Formula	Space group	System	Method	Remark	Defect formation enthalpy ΔH$_{f}$ [eV]
intermetallic ScFeZn$_{4}$	F-43m, No. 216	neutral antisite zinc on the iron sublattice (Zn$_{\mathrm{Fe}}$), vs. pure elements, 24 atoms/cell	DFT (LDA)	doubtful: it includes the strain energy of another functional's geometry	-0.37
Hf3NbC2Si2	P3m1	neutral Nb-on-Hf antisite (site 1 of 3), 32-atom cell, from the pure elements	optB88-vdW	doubtful: it includes the strain energy of another functional's geometry	0.55
Heusler NbCo2Al	Fm-3m	neutral H interstitial, 32-atom cell, from the pure elements	DFT-PBEsol	-	0.36
intermetallic TiRuNiAl	F-43m, No. 216	neutral antisite aluminum on the ruthenium sublattice (Al$_{\mathrm{Ru}}$), vs. pure elements, 32 atoms/cell	PET-OMat-S (machine-learned potential)	-	1.46